DFT results

## Ba2Pd2Sn [C2/c, no. 15], (31-1) facet
r2SCAN meta-GGA results
work function: 2.77 eV

## HfBe [Pm-3m, no. 221], (110) facet
r2SCAN+rVV10 results
work function: 4.22 eV

## La2Bi [I4/mmm, no. 139], (001) facet
DFT (PBE) results
work function: 2.46 eV

## Os2Be [I4/mcm, no. 140], (112) facet
DFT (PBE) results
work function: 4.83 eV

## WAl12 [Im-3, no. 204], (211) facet
r2SCAN meta-GGA results
work function: 4.23 eV

## Be [P6_3/mmc, no. 194], (10-10) facet
r2SCAN meta-GGA results
work function: 4.52 eV
experiment: Be (P63/mmc): work function = 5 eV (photoelectric effect)

## ThAuAs [Pnma, no. 62], (001) facet
r2SCAN+rVV10 results
work function: 4.16 eV

## CsAuGa2Al4 [P4/mmm, no. 123], (001) facet
r2SCAN+rVV10 results
work function: 1.76 eV

## CaRh2B2 [Fddd], (111) surface
r2SCAN meta-GGA results
work function: 3.30 eV

## La5Sb3Br [P63/mcm], (11-22) surface
r2SCAN+rVV10 results
work function: 2.94 eV

## gamma′-Ni3Al [Pm-3m], (111) surface, no spin
DFT (PBE) results
work function: 4.82 eV

## LaAlGe [I41md], (110) surface
DFT (PBE) results
work function: 3.52 eV